First-principles data

Li2SO in P6_3mc, No. 186
functional: DFT (PBEsol)
remark: doubtful: the cell and its end members may not have kept one structure
energy of mixing from LiO and LiS in the P63/mmc structure: 65.72 meV/atom

W2Ni in I4/mmm, (100) surface, 8.0 Å film
functional: DFT (PBE)
work function: 4.04 eV

TiMoGe2Si2 in F222, No. 22
functional: SevenNet-0 (machine-learned potential)
volume: 15.0 Å³/atom

Hf3CoPd2Ge3 in Amm2, (010) surface, 5.9 Å film
functional: r2SCAN meta-GGA
work function: 3.57 eV

GeO in P4/nmm, sheet, 3 layers
functional: GLLB-SC
mean electron effective mass: 0.40 m_e

Sn3Ge2Pb (010) surface in Imm2, No. 44, 6.7 Å film
functional: PET-OMAD-S (machine-learned potential)
surface energy: 0.67 J/m2

Ti2CuAl (110) surface in Pmmm, No. 47, 9.2 Å film
functional: DFT-LDA
density of states within about 0.2 eV of the Fermi level: 1.143 states/eV per atom

GaAl2Sb3 (11-20) surface in P3m1, No. 156, 6.6 Å film
functional: PET-OMAD-S (machine-learned potential)
surface energy: 0.59 J/m2

alpha-tin in Fd-3m, No. 227
functional: DFT (PBEsol)
density of states within about 0.4 eV of the Fermi level: 0.102 states/eV per atom
highest zone-centre vibration of the computed cell: 176.1 cm⁻¹

SnGeSSe in Pm, No. 6, two-dimensional structure, 2 layers
functional: DFT-LDA
remark: doubtful
ionization energy: 4.43 eV

ordered CdSe0.75Te0.25 in Pmm2, No. 25
functional: DFT-LDA
volume: 28.3 Å³/atom

Ga3PAsSb in P3m1, No. 156, Sb-site Sn (Sn_Sb), 1 in 4
functional: DFT (PBEsol)
substitution energy: 0.43 eV